First-principles data

crystal & method & remark & result \\
\hline
Pt3Mg on amorphous SiO2 & r²SCAN with HSE06 band edges & a learned potential made the glass; doubtful & p-type Schottky barrier 5.21 eV \\
film of PtRe on a-Al$_{2}$O$_{3}$ & r²SCAN with HSE06 band edges & a learned potential made the glass; doubtful & p-type Schottky barrier 3.49 eV \\
film of AlPd on a-ZrO$_{2}$ & r²SCAN with HSE06 band edges & a learned potential made the glass; doubtful & p-type Schottky barrier 3.99 eV \\
film of CoMg on a-ZrO$_{2}$ & r²SCAN with HSE06 band edges & a learned potential made the glass; doubtful & p-type Schottky barrier 4.33 eV \\
ML PbI$_{2}$ in contact with Rh (111) & r²SCAN+rVV10 with HSE06 band edges & this method failed a lab check: a barrier's change between two contacts, against spectra & p-type Schottky barrier 2.41 eV \\
Pb on amorphous ZrO2 & r²SCAN with HSE06 band edges & a learned potential made the glass; doubtful & p-type Schottky barrier 3.78 eV \\
film of LuPt on a-HfO$_{2}$ & r²SCAN with HSE06 band edges & a learned potential made the glass; doubtful & p-type Schottky barrier 4.33 eV \\
a-Ti$_{0.7}$La$_{0.3}$O$_{1.85}$/GaN insulator-semiconductor interface & r²SCAN with hybrid band edges & a learned potential made the glass & valence band offset (barrier for holes) 0.799 eV \\
film of Au$_{3}$Co on a-HfO$_{2}$ & r²SCAN with HSE06 band edges & a learned potential made the glass; doubtful & p-type Schottky barrier 3.02 eV \\
Fm-3m Al(111) on R-3m Ge4As2Te7(0001) & r²SCAN+rVV10 with HSE06 band edges & this method failed a lab check: a barrier's change between two metals on one substrate & p-type Schottky barrier 0.107 eV \\
a-Al$_{0.8}$Ti$_{0.2}$O$_{1.6}$/4H-SiC insulator-semiconductor interface & r²SCAN with hybrid band edges & a learned potential made the glass & valence band offset (barrier for holes) 2.74 eV \\
a-Zr$_{0.7}$Al$_{0.3}$O$_{1.59}$N$_{0.18}$/GaN insulator-semiconductor interface & r²SCAN with hybrid band edges & a learned potential made the glass & valence band offset (barrier for holes) 0.556 eV \\
AlSc on amorphous HfO2 & r²SCAN with HSE06 band edges & a learned potential made the glass; doubtful & p-type Schottky barrier 4.52 eV \\
Al3Nb on amorphous Al2O3 & r²SCAN with HSE06 band edges & a learned potential made the glass; doubtful & p-type Schottky barrier 4.56 eV \\
BeTi on amorphous HfSiO4 & r²SCAN with HSE06 band edges & a learned potential made the glass; doubtful & p-type Schottky barrier 4.95 eV \\
film of Lu$_{3}$Ni on a-HfSiO$_{4}$ & r²SCAN with HSE06 band edges & a learned potential made the glass; doubtful & p-type Schottky barrier 5.09 eV \\
film of AlSb on a-HfO$_{2}$ & r²SCAN with HSE06 band edges & a learned potential made the glass; doubtful & p-type Schottky barrier 4.42 eV \\
film of Zn on a-SiO$_{2}$ & r²SCAN with HSE06 band edges & a learned potential made the glass; doubtful & p-type Schottky barrier 5.13 eV \\
cubic ScPt$_{3}$ (100)/tetragonal Pb$_{2}$ZrTiO$_{6}$ (110) [perovskite (100)] interface & r²SCAN+rVV10 with HSE06 band edges & this method failed a lab check: a barrier's change between two metals on one substrate & p-type Schottky barrier 2.59 eV \\
ML Bi$_{2}$Se$_{3}$ in contact with NiTe$_{2}$ & r²SCAN+rVV10 with HSE06 band edges & this method failed a lab check: a barrier's change between two contacts, against spectra & p-type Schottky barrier 1.54 eV \\
C15 NdMg$_{2}$ (111)/rhombohedral Bi$_{2}$Se$_{3}$ (0001) interface & r²SCAN+rVV10 with HSE06 band edges & this method failed a lab check: a barrier's change between two metals on one substrate; 4f levels left out & p-type Schottky barrier 0.730 eV \\
a-Sc$_{0.9}$Ta$_{0.1}$O$_{1.6}$/4H-SiC insulator-semiconductor interface & r²SCAN with hybrid band edges & a learned potential made the glass & valence band offset (barrier for holes) 2.19 eV \\
film of Zr$_{3}$Sr on a-SiO$_{2}$ & r²SCAN with HSE06 band edges & a learned potential made the glass; doubtful & p-type Schottky barrier 6.31 eV \\
a-Ta$_{2}$Ti$_{2}$O$_{9}$/4H-SiC insulator-semiconductor interface & r²SCAN with hybrid band edges & a learned potential made the glass & valence band offset (barrier for holes) 2.08 eV \\
amorphous P2O5 on 4H-SiC & r²SCAN with hybrid band edges & a learned potential made the glass & valence band offset (barrier for holes) 0.454 eV \\
film of TaY on a-Al$_{2}$O$_{3}$ & r²SCAN with HSE06 band edges & a learned potential made the glass; doubtful & p-type Schottky barrier 4.92 eV \\
monolayer PbI2 on Pd(100) & r²SCAN+rVV10 with HSE06 band edges & the sheet didn't stay whole; this method failed a lab check: a barrier's change between two contacts, against spectra & p-type Schottky barrier 1.63 eV \\
amorphous GeO2 on 4H-SiC & r²SCAN with hybrid band edges & a learned potential made the glass & valence band offset (barrier for holes) 3.45 eV \\
P4/mmm CoPt(001) on Fm-3m ZrO2(111), fit 2 & r²SCAN+rVV10 with HSE06 band edges & this method failed a lab check: a barrier's change between two metals on one substrate & p-type Schottky barrier 3.63 eV \\
amorphous Hf0.9Be0.1O1.9 on GaN & r²SCAN with hybrid band edges & a learned potential made the glass & valence band offset (barrier for holes) 1.08 eV \\
film of MoRe on a-SiO$_{2}$ & r²SCAN with HSE06 band edges & a learned potential made the glass; doubtful & p-type Schottky barrier 5.05 eV \\
film of AuBa on a-SiO$_{2}$ & r²SCAN with HSE06 band edges & a learned potential made the glass; doubtful & p-type Schottky barrier 6.32 eV \\